First-principles data

With r²SCAN, we obtain for F migration by the interstitial mechanism in Ni2Al3 in P-3m1 (at the highest saddle for diffusion in three dimensions, F next to 2 Al, host Ni/Al displaced off the lattice sites) a vibrational energy ħω of F in the fixed host (lowest of three modes) of 11 meV, a vibrational energy ħω of F in the fixed host (middle of three modes) of 36 meV and a vibrational energy ħω of F in the fixed host (highest of three modes) of 60 meV.
With r²SCAN, we obtain for the F_i defect in Ta2AlC in P63/mmc (lowest-energy site, F coordinated by 3 Al and 2 Ta) a vibrational energy ħω of F in the fixed host (lowest of three modes) of 22 meV, a vibrational energy ħω of F in the fixed host (middle of three modes) of 22 meV and a vibrational energy ħω of F in the fixed host (highest of three modes) of 44 meV.
With r²SCAN, we obtain for F_i migration in MoN in Pnma (highest saddle on the diffusion path lying in the (100) plane, nearest neighbours of F: 2 Mo, 4 N, host N displaced from lattice positions) a vibrational energy ħω of F in the fixed host (lower of two modes across the path) of 70 meV and a vibrational energy ħω of F in the fixed host (higher of two modes across the path) of 78 meV.